Calculated properties

compound, system, method, remark, result
bare W(110), "reaction Mo(NtBu)2(NMe2)2 → Mo(NtBu)2(NMe2)* + NMe2* (Mo(NtBu)2(NMe2)2 = bis(tert-butylimido)bis(dimethylamido)molybdenum) at a full inhibitor layer of ethanol (bound by EtOH → C2H5O* + ½ H2; 6.7 per nm²), less one molecule per cell,, 1.48 nm² cell", rev-vdW-DF2//r²SCAN+rVV10, not checked against measurements; its electronic state is in doubt; the reference layer relaxed to a lower form, "transition-state energy (relative to the separated reactants) 2.42 eV; activation barrier (from the adsorbed state) 3.12 eV; shift of the transition-state energy by the inhibitor (inhibited less uninhibited surface, each at its best site) 7.17 eV"
bare TiN(100), "reaction RuCp2 → C10H9Ru* + H* (by C-H scission, on the surface's metal atoms; RuCp2 = bis(cyclopentadienyl)ruthenium) at a full inhibitor layer of acetic acid (bound by AcOH → C2H3O2* + ½ H2; 5.6 per nm²), less one molecule per cell,, 1.78 nm² cell", rev-vdW-DF2//r²SCAN+rVV10, "not checked against measurements; from a constrained structure, not a true saddle", "transition-state energy (relative to the separated reactants) 0.64 eV; activation barrier (from the adsorbed state) 1.56 eV; shift of the transition-state energy by the inhibitor (inhibited less uninhibited surface, each at its best site) -0.19 eV"
"amorphous Si₃N₄, surface groups: 4.3 NH₂/nm² + 4.3 NH/nm²", "reaction RuO4 → RuO4* (in which the surface's Si-N bond parts) at a full inhibitor layer of trichloro(propyl)silane (bound by Si(nPr)Cl3 + H* → SiC3H7Cl2* + HCl; 2.6 per nm²), 1.16 nm² cell", rev-vdW-DF2//r²SCAN+rVV10, "not checked against measurements; from a constrained structure, not a true saddle; its edge-sharing tetrahedra may be unusually reactive; its electronic state is in doubt; one patch of a glass that a learned potential made; the slab has a lower form", "transition-state energy (relative to the separated reactants) 3.71 eV; activation barrier (from the adsorbed state) 4.06 eV; shift of the transition-state energy by the inhibitor (inhibited less uninhibited surface, each at its best site) 3.38 eV"
clean Ru(0001), "reaction HfCp(NMe2)3 → C11H22HfN3* + H* (by C-H scission; HfCp(NMe2)3 = (cyclopentadienyl)tris(dimethylamido)hafnium) at a full inhibitor layer of thiophene (bound by thiophene → C4H4S*; 2.5 per nm²), less one molecule per cell,, 1.57 nm² cell", optB88-vdW//r²SCAN+rVV10, not checked against measurements, "transition-state energy (relative to the separated reactants) -0.74 eV; activation barrier (from the adsorbed state) 0.48 eV; shift of the transition-state energy by the inhibitor (inhibited less uninhibited surface, each at its best site) 1.44 eV; reaction energy (from the separated reactants to the adsorbed products) -1.04 eV"